Simulation summary

Within hybrid DFT (HSE06), Clᵢ in zincblende indium(III) phosphide (ground-state configuration along the migration path) (remark: the same calculation in r2SCAN missed its lab check) is found to have an isotropic elastic dipole in charge state -1 with the Fermi level at the VBM (positive for lattice expansion) of 10.5 eV.

Within hybrid DFT (HSE06), Ru(Ga) in cubic gallium(III) arsenide (lowest-energy structure taken separately for each charge) is found to have an isotropic elastic dipole in charge state +1 with the Fermi level at the VBM (positive for lattice expansion) of -1.4 eV.

As on Se's site in zinc-blende ZnSe [F-43m] (in its lowest form at each charge) was studied in hybrid DFT (HSE06) (remark: not checked against measurements), where its isotropic elastic dipole in charge state -1 with the Fermi level at the VBM (positive for lattice expansion) equals 0.2 eV.

Heᵢ in cubic boron monoarsenide (ground-state configuration along the migration path) was studied in hybrid DFT (HSE06) (remark: not checked against measurements), where its one third of the trace of the isotropic elastic dipole tensor, Tr(P)/3, in the 0 charge state (positive if the defect expands the lattice) equals 4.2 eV.